Calculated properties

r2SCAN predicts that TiIrGe [F4̄3m] has an average volume per atom of 17.3 Å³ per atom. r²SCAN+U+rVV10 gives CuP2O6 [C2/c] an average volume per atom of 11.0 Å³ per atom.